DFT results

According to PBEsol on HSE06 geometries, a gallium-site vacancy in zinc blende gallium monoarsenide (F-43m, cubic) (charge 0, spin 3/2, about C3v symmetry, nucleus: As with 3 Ga at 2.45 to 2.46 Å, 3.85 Å from the atom with the most spin, mean of 3 alike) (remark: not a gapped ground state in this method; the isotropic part lacks core polarization; in a test radical the isotropic part was over 25% off the all-electron value) has a Fermi contact hyperfine constant of ⁷⁵As of 96.4 MHz and an axial hyperfine interaction parameter b for ⁷⁵As (where A∥ = a + 2b) of 28.7 MHz.